Calculated properties

We ran DFT-HSE06 on Se substituting for Zn (site 2 of 5) in ZnS [Cm] (1 in 15) and found that its unit cell dimension a is 6.750 Å, its unit-cell parameter b is 3.823 Å, its c is 16.01 Å, its average distance from the dopant site to its 4 nearest neighbors is 2.636 Å and its relative change in mean atomic volume is 2.284 %.
When Zr2ZnGa [No. 69] is calculated with DFT-PBEsol (remark: doubtful: the k-mesh, or the interpolation on it, may be too coarse), the unit cell dimension a is 6.021 Å and the unit-cell parameter b is 6.132 Å.
We ran DFT-PBEsol on the Au_Fe defect (next to 7 Al and 3 Fe) in LaFe5Al7 [No. 5] (1 in 10) and found that its unit cell dimension a is 10.09 Å, its unit-cell parameter b is 8.731 Å, its c is 5.026 Å, its average distance from the dopant site to its 10 nearest neighbors is 2.667 Å and its relative change in mean atomic volume is 2.424 %.
We ran DFT-r2SCAN on the Pb_Bi defect (site 2 of 2) in La4Bi3Te [No. 139] (16.7% Pb) and found that its unit cell dimension a is 6.624 Å, its c is 13.23 Å, its average distance from the dopant site to its 6 nearest neighbors is 3.279 Å and its relative change in mean atomic volume is 0.130 %.
When the N_C defect (next to 2 Nb and 2 Si) in NbSi2C3 [No. 8] (1 in 15) is calculated with DFT-r2SCAN, the unit cell dimension a is 5.567 Å, the unit-cell parameter b is 9.624 Å, the c is 3.104 Å, the average distance from the dopant site to its 4 nearest neighbors is 1.975 Å and the relative change in mean atomic volume is -0.570 %.
We ran DFT-PBEsol on the Y_Pu defect (next to 6 B, 2 Pu and 12 Rh) in Pu2Ir3Rh3B4 [No. 191] (1 in 4) and found that its unit cell dimension a is 5.435 Å, its c is 12.24 Å, its average distance from the dopant site to its 20 nearest neighbors is 3.115 Å and its relative change in mean atomic volume is 0.168 %.
When Ta3PdPt2 [No. 123] is calculated with DFT-r2SCAN, the unit cell dimension a is 2.801 Å, the c is 12.31 Å, the mass per unit volume is 17.86 g/cm3, the average nearest-neighbor distance is 2.801 Å and the mean nearest-neighbour (NN) distance of palladium for a coordination number of 12 is 2.836 Å.
We ran DFT-r2SCAN on Pd4Zn2GaSn [No. 123] and found that its unit cell dimension a is 4.299 Å and its c is 6.515 Å.
When SiWO5 [No. 15] is calculated with DFT-PBEsol, the unit cell dimension a is 7.408 Å, the unit-cell parameter b is 7.550 Å and the c is 7.348 Å.
When Rb substituting for K (7-fold site) in K2HSBr [P21/m] (1 in 12) is calculated with DFT-PBEsol, the unit cell dimension a is 6.559 Å, the unit-cell parameter b is 4.815 Å, the c is 8.875 Å, the average distance from the dopant site to its 7 nearest neighbors is 3.293 Å and the relative change in mean atomic volume is 1.158 %.
When H substituting for O in Ba3SiO [Imma] (1 in 6) is calculated with DFT-r2SCAN, the unit cell dimension a is 7.592 Å, the unit-cell parameter b is 10.82 Å, the c is 7.579 Å, the average distance from the dopant site to its 6 nearest neighbors is 2.848 Å and the relative change in mean atomic volume is 0.873 %.
When Ni7Sn [No. 225] is calculated with DFT-r2SCAN, the unit cell dimension a is 7.196 Å.